First-principles data

At the SevenNet-l3i5 (machine-learned potential) level, tetragonal Ta5Mn (P4/mmm) shows a ΔH_f of -0.03 eV per atom.
At the SevenNet-0 (machine-learned potential) level, monoclinic ordered FeAl0.5Ga1.5 (C2) (remark: doubtful: it relaxed to a cell whose proportions differ from the given one's by over 8%) shows a ΔH_f of -0.17 eV per atom.
According to RPA@PBEsol, monoclinic MnNiP4 (P2/m) (remark: doubtful: it includes the strain energy of another functional's geometry) has a ΔH_f of -0.45 eV per atom.
At the PET-OMat-S (machine-learned potential) level, tetragonal Ni5SiP (P4/mmm) shows a ΔH_f of -0.49 eV per atom.
According to PBEsol, hexagonal VTaCN (P-6m2) has a ΔH_f of -0.76 eV per atom.
According to r2SCAN+rVV10, Na2Mg2SbAs (P4mm) (1 + 1 superlattice) has a ΔH_f of -0.70 eV per atom.
According to LDA, ZrS2Br2 (C2/m) (remark: doubtful: it includes the strain energy of another functional's geometry) has a ΔH_f of -1.46 eV per atom.
According to HSE06, hexagonal PdMg5 (P-62m) has a ΔH_f of -0.27 eV per atom.
At the SevenNet-l3i5 (machine-learned potential) level, tetragonal TaNbRu4Pt2 (I4/mmm) shows a ΔH_f of -0.38 eV per atom.
At the PBEsol level, tetragonal ordered In0.6Ga0.4P (I-4m2) shows a ΔH_f of -0.26 eV per atom.
At the r2SCAN+D3(BJ)-ATM level, monoclinic CsScSe2 (C2/c) (remark: doubtful: it includes the strain energy of another functional's geometry) shows a ΔH_f of -1.74 eV per atom.
According to LDA, rhombohedral Sr2HgI4 (R-3m) has a ΔH_f of -1.73 eV per atom.
According to r2SCAN+D3(BJ)-ATM+SOC, monoclinic Zr3Ti6CN2 (C2/m) has a ΔH_f of -0.94 eV per atom.
At the HSE06 level, tetragonal Mg3PtPd2 (P4/mmm) shows a ΔH_f of -0.91 eV per atom.
According to SevenNet-l3i5 (machine-learned potential), monoclinic BaSnS3 (C2/m) has a ΔH_f of -1.07 eV per atom.
According to PBEsol, B2NP (Pmn21) has a ΔH_f of -0.41 eV per atom.
At the r2SCAN level, orthorhombic SnMoGe2 (Pmc21) shows a ΔH_f of 0.34 eV per atom.
According to HSE06, rhombohedral Al6Sn5 (R-3c) has a ΔH_f of 0.13 eV per atom.
According to PBEsol, orthorhombic iron digermanide (Fmmm) has a ΔH_f of -0.17 eV per atom.
According to SevenNet-l3i5 (machine-learned potential), rhombohedral Ti6ZrMoC4 (R3m) has a ΔH_f of -0.64 eV per atom.
According to HSE06, CrTiWN3 (P3m1) has a ΔH_f of -0.59 eV per atom.
At the PBEsol level, Zr4CO3 (Pm-3m) shows a ΔH_f of -2.15 eV per atom.
According to PBEsol, tetragonal BaScSb (P4/nmm) has a ΔH_f of -0.82 eV per atom.
According to r2SCAN+D3(BJ)-ATM, rhombohedral NaLa2TaS6 (R3) (remark: doubtful: it includes the strain energy of another functional's geometry) has a ΔH_f of -1.89 eV per atom.
At the r2SCAN+SOC level, monoclinic KNaIn2Br4 (P2/m) shows a ΔH_f of -1.37 eV per atom.
At the r2SCAN+D4 level, tetragonal La3Ag (P4/mmm) shows a ΔH_f of -0.11 eV per atom.
At the PET-OMat-S (machine-learned potential) level, trigonal Ga2AlPAs2 (P3m1) shows a ΔH_f of -0.42 eV per atom.
At the BEEF-vdW level, monoclinic Ca2AuIn3 (Cm) (remark: doubtful: it includes the strain energy of another functional's geometry) shows a ΔH_f of -0.47 eV per atom.
At the rVV10 level, rhombohedral Mg4HgSTe4 (R3m) (remark: doubtful: it includes the strain energy of another functional's geometry) shows a ΔH_f of -0.79 eV per atom.
At the r2SCAN level, hexagonal Y3PdZn3Si2 (P-62m) shows a ΔH_f of -0.76 eV per atom.
According to PBEsol, Ba2AlGa3O8 (P1) has a ΔH_f of -2.47 eV per atom.
According to r2SCAN, tetragonal AsGaO2S (P4mm) has a ΔH_f of -1.05 eV per atom.